Calculated properties

Au2PtY (I4/mmm), (100) facet, 6.1 Å slab by SOGGA (remark: doubtful: it includes the strain energy of another functional's geometry) → surface energy per unit area 1.74 J/m²
CaNi4Sb2 (P42/mnm), (100) facet, 3.8 Å slab by PBEsol → surface energy per unit area 1.37 J/m²
NiPt8 (I4/mmm), (001) facet, 7.7 Å slab by r2SCAN → surface energy per unit area 2.07 J/m²
MgNiTi (P4/nmm), (100) facet, 7.5 Å slab by PET-OMat-S (machine-learned potential) → surface energy per unit area 1.59 J/m²
Ca5PdAg4 (P4/mmm), (101) surface, 10.6 Å film by r2SCAN → surface energy per unit area 0.79 J/m²
CN3Zr4 (P4/mmm), (110) facet, 6.9 Å slab by HSEsol (remark: doubtful: it includes the strain energy of another functional's geometry) → surface energy per unit area 1.72 J/m²
HfPd2Zr3 (P4mm), (110) facet, 4.7 Å slab by MS-PBEl (remark: doubtful: it includes the strain energy of another functional's geometry) → surface energy per unit area 1.73 J/m²
AlCa2GaIr2 (C2/c), (001) facet, 4.2 Å slab by BLYP (remark: doubtful: it includes the strain energy of another functional's geometry) → surface energy per unit area 0.85 J/m²
N2OZr6 (Pnnm), (001) facet, 19.5 Å slab by LDA (remark: doubtful: it includes the strain energy of another functional's geometry) → surface energy per unit area 2.44 J/m²
PbSe2Sn (P4/nmm), (100) facet, 8.5 Å slab by LDA (remark: doubtful: it includes the strain energy of another functional's geometry) → surface energy per unit area 0.40 J/m²
double perovskite Ca2CoO6Te, (010) facet, 5.6 Å slab by SevenNet-0 (machine-learned potential) → surface energy per unit area 0.96 J/m²
Cr2NRh (R3m), (11-20) facet, 5.4 Å slab by MACE-MPA-0 (machine-learned potential) → surface energy per unit area 2.34 J/m²